Computed values

| crystal | case | method | remark | reaction energy of the ligand's uptake [eV] |
|---|---|---|---|---|
| HfF4(100) with an extra HfF4 formula unit | reaction Hf(hfac)* + F* + Hhfac(g) → Hf(hfac)2* + HF(g) at the added Hf atom (originally bonded to 6 F), simulation cell with a 1.52 nm² cross-section parallel to the surface | ωB97M-V//r²SCAN+rVV10 | not checked against measurements | -0.67 |
| fluorine-terminated m-ZrO2(-111) with a F surface density of 18.0 nm⁻² | reaction Zr(HCOO)* + F* + HCOOH(g) → Zr(HCOO)2* + HF(g) at a top Zr atom (originally bonded to already come out onto the surface, 6.4 Å from its site, and has 6 F), surface: rebuilt, cell area: 1.33 nm² | rev-vdW-DF2//r²SCAN+rVV10 | not checked against measurements; includes a rearrangement of the surface; the surface has many rebuilt forms, and lower ones may exist; the surface is metastable, as it has a lower form | -0.26 |
| bare (0001) face of alpha-phase Al2O3 | reaction Al(acnac)* + Hacnac(g) → Al(acnac)2* + H* (on O) (acnac = 4-iminopent-2-en-2-olate) at a top Al atom (originally bonded to 3 O), simulation cell with a 1.37 nm² cross-section parallel to the surface | ωB97M-V//r²SCAN+rVV10 | not checked against measurements; a state may be metastable; crowded by its periodic images | -2.67 |
| MgF2(110) slab | reaction Mg* + F* + SiI4(g) → MgI* + SiFI3(g) at a top Mg atom (originally bonded to 5 F), simulation cell with a 1.58 nm² cross-section parallel to the surface | r²SCAN+rVV10 | not checked against measurements | -0.02 |
| InF3(01-12) | reaction In(NMe2)* + F* + Ga(NMe2)3(g) → In(NMe2)2* + GaF(NMe2)2(g) at a top In atom (originally bonded to 6 F), 1.17 nm² cell | r²SCAN+rVV10 | not checked against measurements | 0.10 |
| alpha-AlF3 (01-12) slab with one surplus AlF3 formula unit on the surface | reaction Al* + F* + SiI4(g) → AlI* + SiFI3(g) at the added Al atom (originally bonded to 5 F), simulation cell with a 1.92 nm² cross-section parallel to the surface | rev-vdW-DF2//r²SCAN+rVV10 | not checked against measurements | -0.01 |
| AlOF (amorphous) | reaction Al* + F* + SiI4(g) → AlI* + SiFI3(g) at a top Al atom (originally bonded to 4 F and 2 O), surface: rebuilt, cell area: 1.39 nm² | r²SCAN+rVV10 | not checked against measurements; one site of one small amorphous model | -0.25 |
| ZnF2(110) with an extra ZnF2 formula unit | reaction Zn* + F* + Hhfac(g) → Zn(hfac)* + HF(g) at the added Zn atom (originally bonded to 5 F), simulation cell with a 1.65 nm² cross-section parallel to the surface | ωB97M-V//r²SCAN+rVV10 | not checked against measurements | -0.93 |
| clean monoclinic HfO2(-111) surface | reaction Hf* + CF3COOH(g) → Hf(CF3COO)* + H* (on O) at a top Hf atom (originally bonded to 6 O), simulation cell with a 1.31 nm² cross-section parallel to the surface | RPBE//r²SCAN+rVV10 | not checked against measurements | -1.67 |
| LaF3(0001) | reaction La(C2H5)2* + F* + C2H6(g) → La(C2H5)3* + HF(g) at a top La atom (originally bonded to 9 F), 1.33 nm² cell | r²SCAN+rVV10 | not checked against measurements; a state may be metastable | 4.48 |
| (-111) surface of β-ZrF4 | reaction Zr(CH3)3* + F* + CH4(g) → Zr(CH3)4* + HF(g) at a top Zr atom (originally bonded to 6 F), simulation cell with a 1.80 nm² cross-section parallel to the surface | rev-vdW-DF2//r²SCAN+rVV10 | not checked against measurements | 3.39 |
| fluorine-terminated m-ZrO2(-111) with a F surface density of 18.0 nm⁻² | reaction Zr* + F* + H2(g) → ZrH* + HF(g) at a top Zr atom (originally bonded to already come out onto the surface, 6.4 Å from its site, and has 6 F), surface: rebuilt, cell area: 1.33 nm² | r²SCAN+rVV10 | not checked against measurements; includes a rearrangement of the surface; the surface has many rebuilt forms, and lower ones may exist; the surface is metastable, as it has a lower form | 2.05 |
| F-terminated bixbyite In2O3(111) (3.4 F nm⁻²) | reaction In* + PMe3(g) → In(PMe3)* at a top In atom (originally bonded to 3 O and 3 F), simulation cell with a 1.78 nm² cross-section parallel to the surface | rev-vdW-DF2//r²SCAN+rVV10 | not checked against measurements; a state may be metastable | -1.18 |
| GaF3(01-12) with an extra GaF3 formula unit | reaction Ga* + F* + Hhfac(g) → Ga(hfac)* + HF(g) at the added Ga atom (originally bonded to 6 F), simulation cell with a 2.01 nm² cross-section parallel to the surface | HSE06-D3(BJ)//r²SCAN+rVV10 | not checked against measurements | -0.49 |
| HfF4 (amorphous) | reaction Hf(acac)3* + F* + Sn(acac)2(g) → Hf(acac)4* + SnF(acac)(g) at a top Hf atom (originally bonded to 6 F), simulation cell with a 1.39 nm² cross-section parallel to the surface | ωB97M-V//r²SCAN+rVV10 | not checked against measurements; a state may be metastable; crowded by its periodic images; includes a rearrangement of the surface; one site of one small amorphous model | 0.64 |
| fluorinated wurtzite ZnO(10-10) with 11.9 F/nm² | reaction Zn* + F* + Hdmae(g) → Zn(dmae)* + HF(g) (dmae = 2-dimethylaminoethoxide) at a top Zn atom (originally bonded to 4 F and 1 O), simulation cell with a 1.34 nm² cross-section parallel to the surface | r²SCAN+rVV10 | not checked against measurements; the surface is metastable, as it has a lower form | -0.98 |